Computed values

According to HSE06 ΔSCF on r2SCAN+rVV10 geometries, a C atom (in C3H9Si; bonded to 3 H and Si; one of 3 alike) of the adsorbed product of the step SiMe3(NMe2) → SiMe3* + NMe2* on bare monoclinic HfO2(-111) (coverage 0.76 per nm²) (remark: not checked against measurements; the product may have lower forms) has a C 1s core-level shift relative to C bonded to 3 H and one Si in gas-phase SiMe3(NMe2) of -0.18 eV.

According to HSE06 ΔSCF on r2SCAN+rVV10 geometries, a C atom (in C6H19HfN4; bonded to 3 H and N; one of 2 alike) of the adsorbed product of the step O-Hf(NEtMe)3* + N2H4 → O-Hf(NEtMe)2(NHNH2)* + HNEtMe (earlier: Hf(NEtMe)4 binds at O-H and loses NEtMe as HNEtMe) on α-cristobalite SiO2 (101) with silanol number αOH = 4.9 nm⁻² (single silanols) (coverage 0.61 per nm²) (remark: not checked against measurements; the product may have lower forms) has a C 1s CLS referenced to C bonded to 3 H and N in free Hf(NMeEt)4, average of 4 like atoms of 0.09 eV.